Calculated properties

In₂AlSb₃ [P1, triclinic], Ge atom occupying an Al lattice site, substituted fraction x = 1/6 | DFT (PBEsol) | substitutional energy 0.21 eV
BeHg₃Te₄ [Amm2, orthorhombic], Ag atom occupying a Hg lattice site (site 2 of 2), substituted fraction x = 1/12 | DFT (r2SCAN) | substitutional energy 0.43 eV